Simulation summary

We ran r2SCAN on Hf3Mg5 [P4/mmm, no. 123] and found that its 450 nm reflectance is 75 %, its 550 nm reflectance is 77 %, its 633 nm reflectance is 79 % and its 650 nm reflectance is 80 %.
We ran HSE06 on BaSrH2F6 [C2/c] and found that its computed bandgap is 9.1 eV.
When PbTc2O6 [R-3m] is calculated with r2SCAN, the V_zz(Tc) is 2.01 ×10²¹ V/m², the (V_xx − V_yy)/V_zz at the Tc site is 0.12, the absolute value of the nuclear quadrupole coupling constant of technetium is 6.26 MHz and the highest-frequency Tc NQR line is 1.04 MHz.
We ran r2SCAN on NiMnP2 [Pmn2_1, no. 31] and found that its mean Bader charge on manganese atoms is 0.76 e, its mean Bader charge on nickel atoms is 0.22 e and its mean Bader charge on phosphorus atoms is -0.49 e.